DFT results

r²SCAN predicts that the (Si(Ga) + Be(Ga)) complex in wurtzite gallium mononitride (charge 0, Cs symmetry, local vibrational mode: the highest of 9, mainly a stretch of N-Si) has a ²⁸Si→³⁰Si isotope shift of the harmonic frequency for the defect's Si atom of -6.2 cm-1 and a harmonic ¹⁴N → ¹⁵N isotope shift for an N atom 1.76 Å from the defect Si atom of -14.4 cm-1. r²SCAN predicts that the (Si(Ga) + O(P)) complex in zinc-blende gallium monophosphide (space group No. 216) (charge 0, Cs symmetry, local vibrational mode: the 2nd highest of 6, an asymmetric P-Si-P stretch) has a ²⁸Si→³⁰Si isotope shift of the harmonic frequency for the defect's Si atom of -9.7 cm-1.